First-principles data

tetragonal Mo5Nb3 intermetallic (space group P4/mmm) was studied in r²SCAN, where its volumetric mass density equals 9.581 g/cc, its mean nearest-neighbor separation equals 2.749 Å, its a-axis lattice constant equals 3.197 Å, its unit cell dimension c equals 12.86 Å and its average Mo-site bond length (8 nearest neighbors) equals 2.764 Å. monoclinic lanthanum molybdenum nitride (LaMoN3) (space group P21/m) was studied in HSE06, where its volumetric mass density equals 5.505 g/cc, its mean nearest-neighbor separation equals 1.969 Å, its a-axis lattice constant equals 5.787 Å, its cell parameter along the b axis equals 3.877 Å, its unit cell dimension c equals 7.868 Å and its cell angle beta (conventional cell) equals 108.9 °. Within r²SCAN, hexagonal KGeSb (space group P63mc) is found to have a volumetric mass density of 4.024 g/cc, a mean nearest-neighbor separation of 2.970 Å, an a-axis lattice constant of 4.148 Å, a unit cell dimension c of 12.93 Å and an average K-site bond length (7 nearest neighbors) of 3.557 Å. Within HSE06, hexagonal SnCdSSe (space group P-6m2) is found to have a volumetric mass density of 5.904 g/cc, a mean nearest-neighbor separation of 2.855 Å, an a-axis lattice constant of 4.007 Å, a unit cell dimension c of 13.84 Å and an average Sn-site bond length (6 nearest neighbors) of 2.963 Å. Within GGA-PBEsol, TiZr3N4 (space group Pmmm) is found to have a volumetric mass density of 6.976 g/cc, a mean nearest-neighbor separation of 2.212 Å, an a-axis lattice constant of 3.162 Å, a cell parameter along the b axis of 4.488 Å, a unit cell dimension c of 6.333 Å and an average Ti-site bond length (6 nearest neighbors) of 2.206 Å. trigonal Ti2TaAl3 intermetallic (space group P-3m1) was studied in r²SCAN, where its volumetric mass density equals 6.085 g/cc, its mean nearest-neighbor separation equals 2.669 Å, its a-axis lattice constant equals 4.526 Å, its unit cell dimension c equals 5.501 Å and its average Ta-site bond length (14 nearest neighbors) equals 2.905 Å. hexagonal InTi4O2S (space group P-6m2) was studied in r²SCAN, where its volumetric mass density equals 5.723 g/cc, its mean nearest-neighbor separation equals 2.264 Å, its a-axis lattice constant equals 3.196 Å, its unit cell dimension c equals 12.15 Å and its average O-site bond length (6 nearest neighbors) equals 2.118 Å. Within GGA-PBEsol, Ti6In2CN (space group Fm-3m) is found to have a volumetric mass density of 6.197 g/cc, a mean nearest-neighbor separation of 2.255 Å, an a-axis lattice constant of 8.349 Å, a N–neighbour distance averaged over the 6 closest atoms of 2.078 Å and a C–neighbour distance averaged over the 6 closest atoms of 2.096 Å. Within r²SCAN, cubic tin germanide (Sn3Ge) (space group Fm-3m) is found to have a volumetric mass density of 7.169 g/cc, a mean nearest-neighbor separation of 3.183 Å, an a-axis lattice constant of 7.351 Å and an average Sn-site bond length (8 nearest neighbors) of 3.183 Å. Within r²SCAN, tetragonal titanium telluride (TiTe) (space group I41md) is found to have a volumetric mass density of 6.868 g/cc, a mean nearest-neighbor separation of 2.792 Å, an a-axis lattice constant of 3.654 Å, a unit cell dimension c of 12.71 Å and an average Ti-site bond length (6 nearest neighbors) of 2.794 Å. PtCu2 (space group Cmcm) was studied in r²SCAN, where its volumetric mass density equals 13.87 g/cc, its mean nearest-neighbor separation equals 2.571 Å, its a-axis lattice constant equals 3.679 Å, its cell parameter along the b axis equals 11.08 Å, its unit cell dimension c equals 3.786 Å and its average Cu-site bond length (12 nearest neighbors) equals 2.624 Å. Within GGA-PBEsol, orthorhombic calcium cadmium copper oxide (CaCdCu4O6) (space group Pmm2) is found to have a volumetric mass density of 5.847 g/cc, an a-axis lattice constant of 4.014 Å, a cell parameter along the b axis of 9.941 Å, a unit cell dimension c of 3.578 Å and an average Ca-site bond length (6 nearest neighbors) of 2.380 Å.